Within ωB97X-D3(BJ), gaseous TaOF2 (name: difluorooxotantalum) is found to have a Hirshfeld charge on Ta of 0.88 e, a Hirshfeld charge on O of -0.40 e, a q<sub>Hirshfeld</sub> per F atom of -0.24 e, a spin population (Hirshfeld) of the tantalum atom of 0.99, a spin population (Hirshfeld) of the oxygen atom of -0.01 and an unpaired spin population on each fluorine from Hirshfeld analysis of 0.01.
gaseous TaCl5(C2H4)⁺ (doublet, rearranged, cation of: pentachloro(ethylene)tantalum) was studied in ωB97X-D3(BJ), where its Hirshfeld charge on Ta equals 0.65 e, its lowest Hirshfeld partial charge on any Cl atom equals -0.01 e, its highest Hirshfeld charge on any Cl atom equals 0.06 e, its spin population (Hirshfeld) of the tantalum atom equals 0.01, its minimum stockholder (Hirshfeld) spin population at an individual Cl atom equals 0.00 and its highest chlorine atomic spin population (Hirshfeld) equals 0.17.
Within ωB97X-D3(BJ), gaseous TaH4 (name: tantalum tetrahydride) is found to have a Hirshfeld charge on Ta of 0.59 e, a q<sub>Hirshfeld</sub> per H atom of -0.15 e, a spin population (Hirshfeld) of the tantalum atom of 0.94 and an unpaired spin population on each hydrogen from Hirshfeld analysis of 0.02.
Within ωB97X-D3(BJ), gaseous TaCl2(OMe)⁺ (doublet, cation of: dichloro(methoxo)tantalum) is found to have a Hirshfeld charge on Ta of 0.89 e, a q<sub>Hirshfeld</sub> per Cl atom of 0.01 e, a q<sub>Hirshfeld</sub>(OMe) of 0.10 e, a spin population (Hirshfeld) of the tantalum atom of 0.99, an unpaired spin population on each chlorine from Hirshfeld analysis of 0.01 and a Hirshfeld spin on the OMe ligand of 0.00.
Within ωB97X-D3(BJ), gaseous TaCl5(PH3)⁻ (doublet, anion of: pentachloro(phosphine)tantalum) is found to have a Hirshfeld charge on Ta of 0.33 e, a lowest Hirshfeld partial charge on any Cl atom of -0.34 e, a highest Hirshfeld charge on any Cl atom of -0.25 e, a Hirshfeld charge of the phosphine ligand of 0.14 e, a spin population (Hirshfeld) of the tantalum atom of 0.73 and a minimum stockholder (Hirshfeld) spin population at an individual Cl atom of 0.00.
Within ωB97X-D3(BJ), gaseous TaO2Br (name: bromodioxotantalum) is found to have a Hirshfeld charge on Ta of 0.95 e, a q<sub>Hirshfeld</sub> per O atom of -0.40 e and a Hirshfeld charge on Br of -0.14 e.
gaseous Ta(CF3)F4 (name: tetrafluoro(trifluoromethyl)tantalum) was studied in ωB97X-D3(BJ), where its Hirshfeld charge on Ta equals 0.91 e, its net charge on the trifluoromethyl ligand from Hirshfeld population analysis equals -0.11 e, its least positive Hirshfeld partial charge on a single terminal fluorine at the tantalum center equals -0.21 e and its highest net Hirshfeld charge among F atoms bonded only to the central Ta equals -0.19 e.
Within ωB97X-D3(BJ), gaseous TaCl4(OAc) (name: (acetato)tetrachlorotantalum) is found to have a Hirshfeld charge on Ta of 0.65 e, a lowest Hirshfeld partial charge on any Cl atom of -0.17 e, a highest Hirshfeld charge on any Cl atom of -0.11 e and a Hirshfeld charge on the acetato ligand of -0.10 e.
Within ωB97X-D3(BJ), gaseous Ta(SH)3⁻ (doublet, rearranged, anion of: tris(sulfanyl)tantalum) is found to have a Hirshfeld charge on Ta of 0.22 e and a spin population (Hirshfeld) of the tantalum atom of 0.83.
gaseous Ta(OMe)4⁺ (singlet, cation of: tetramethoxotantalum) was studied in ωB97X-D3(BJ), where its Hirshfeld charge on Ta equals 1.03 e and its net Hirshfeld charge per methoxo group equals -0.01 e.
Within ωB97X-D3(BJ), gaseous Ta(NtBu)H3⁻ (doublet, anion of: (tert-butylimido)trihydridotantalum) is found to have a Hirshfeld charge on Ta of 0.19 e, a Hirshfeld charge on the NtBu ligand of -0.49 e, a least positive Hirshfeld partial charge on a single terminal hydrogen at the tantalum center of -0.24 e, a highest net Hirshfeld charge among H atoms bonded only to the central Ta of -0.23 e, a spin population (Hirshfeld) of the tantalum atom of 0.91 and a NtBu spin population (Hirshfeld) of 0.00.
Within ωB97X-D3(BJ), gaseous TaCl4(NC4H8) (name: tetrachloro(pyrrolidino)tantalum) is found to have a Hirshfeld charge on Ta of 0.63 e, a lowest Hirshfeld partial charge on any Cl atom of -0.19 e, a highest Hirshfeld charge on any Cl atom of -0.17 e and a Hirshfeld charge on the pyrrolidino ligand of 0.09 e.
Within ωB97X-D3(BJ), gaseous TaHCl⁻ (triplet, anion of: chlorohydridotantalum) (remark: a ground state's spin is unsure) is found to have a Hirshfeld charge on Ta of -0.36 e, a Hirshfeld charge on H of -0.25 e, a Hirshfeld charge on Cl of -0.38 e, a spin population (Hirshfeld) of the tantalum atom of 1.95, a spin population (Hirshfeld) of the hydrogen atom of 0.01 and a spin population (Hirshfeld) of the chlorine atom of 0.03.
gaseous TaHCl3⁺ (singlet, cation of: trichlorohydridotantalum) was studied in ωB97X-D3(BJ), where its Hirshfeld charge on Ta equals 0.81 e, its Hirshfeld charge on H equals -0.04 e and its q<sub>Hirshfeld</sub> per Cl atom equals 0.07 e.
gaseous TaCl3(NMe2)⁺ (singlet, cation of: trichloro(dimethylamido)tantalum) was studied in ωB97X-D3(BJ), where its Hirshfeld charge on Ta equals 0.75 e, its lowest Hirshfeld partial charge on any Cl atom equals -0.02 e, its highest Hirshfeld charge on any Cl atom equals 0.02 e and its Hirshfeld charge on the NMe2 ligand equals 0.26 e.
Within ωB97X-D3(BJ), gaseous TaH5⁺ (doublet, rearranged, cation of: tantalum pentahydride) is found to have a Hirshfeld charge on Ta of 0.98 e, a lowest Hirshfeld partial charge on any H atom of -0.06 e, a highest Hirshfeld charge on any H atom of 0.10 e, a spin population (Hirshfeld) of the tantalum atom of 0.90, a minimum stockholder (Hirshfeld) spin population at an individual H atom of 0.00 and a highest hydrogen atomic spin population (Hirshfeld) of 0.05.